The As_i defect in alpha-Ga2O3 was studied in r²SCAN (remark: the guest may have taken a host atom's site), where its arsenic Bader net charge at a total defect charge of +5 equals 2.86 e.

Within r²SCAN+rVV10, the reaction Si2H6(g) → SiH3* + SiH3* (dissociative adsorption) at the two atoms of one dimer (bare Ge and bare Ge) on H/Ge(001)-(2×1), H-covered everywhere but the reaction site (2.56 nm² simulation cell) (remark: not checked against measurements) is found to have an adsorption energy before reaction (negative if bound) of -0.43 eV and an energy of the product relative to the separated reactants of -2.11 eV.

A Ga atom (bonded to 5 O; 3.02 Å from the defect) at interstitial H (charge -1; as H on metal; nearest metals In at 1.8 Å, In at 1.9 Å, Ga at 2.8 Å, Ga at 3.0 Å and Ga at 3.7 Å) in amorphous In-Ga oxide (In:Ga = 3:1) was studied in HSE06 on r²SCAN geometries (remark: such values missed their lab check; a learned potential made the glass; usually not the lowest form at this charge), where its ⁷¹Ga quadrupole coupling constant (C_Q) equals 11.3 MHz.

4H-SiC (space group P6₃mc) with 1.56% of the Si atoms replaced by Ga (7.6×10²⁰ cm⁻³) (periodic neutral impurity centers of 3m symmetry, hexagonal site with a first shell of 4 C, pristine r2SCAN lattice vectors, non-SOC calculation) was studied in LAK on r²SCAN geometries (remark: the same calculation in HSE06 missed its lab check; another form is close in energy, and other methods may prefer it), where its calculated dopant-induced band-gap change ΔE_g between host-derived band edges equals -0.052 eV.

Within LAK on r²SCAN geometries, an O atom (neighbours Ga at 1.94 Å (which has 3 O), Zn at 2.10 Å (4 O), In at 2.22 Å (4 O), In at 2.35 Å (5 O); H at 1.90 Å; 1.9 Å from the defect) at an O vacancy holding two H (charge +1; as two H on metals; the missing O was bonded to 2 In and 1 Ga; nearest metals Ga at 1.7 Å, In at 2.0 Å, In at 2.4 Å, Ga at 3.3 Å and Zn at 3.9 Å) in a-InGaZnO4 (low density, 4.75 g/cc) (remark: a learned potential made the glass; the structure isn't a minimum in HSE06; this form is never the stable one in HSE06) is found to have a s-orbital spin population in the atom's PAW sphere of 0.011 electrons and a p-orbital spin population in the atom's PAW sphere of 0.196 electrons.

a shorted thin-film capacitor of wurtzite-structured Al0.67Sc0.33N(0001) with Ir-terminated IrAl(001) as top and bottom electrodes (8 cation planes thick, ordered alloy with zigzag chains of the rarer cation, CsCl-type IrAl strained to fit the film, abrupt single-domain model, at the interface that the polarization points away from) was studied in r²SCAN+rVV10 (remark: not checked against measurements; the electrode is strained by up to 5.7%), where its areal density of contacts between aluminum in the film and iridium in the electrode equals 12.1 per nm², its shortest contact distance between film Al and electrode Ir atoms equals 2.71 angstrom and its mean contact distance between the film's aluminum and the electrode's iridium atoms equals 2.96 angstrom.

Within RPBE at r²SCAN's lattice, the H_i-S_O associate in quartz (SiO2) (P3_221, #154) (charge +1, C1 symmetry, local vibrational mode: the 2nd highest of 2, a bend or wag of H across its bond to S, in a phonon gap) (remark: its lab check passed, but had no case like this; may lie within the host's longitudinal optical band) is found to have a harmonic wavenumber ν̃ of 863 1/cm.

Within rev-vdW-DF2, SiBr3N(CH3)2* on Si-terminated TiSi2(021) (C49 phase, cell with a < c < b) (remark: this method missed its lab check) is found to have an adsorption energy (negative values indicate binding) of -0.75 eV and a formation energy with respect to gaseous CH4, NH3, SiH4, HBr and H2 of -1.70 eV.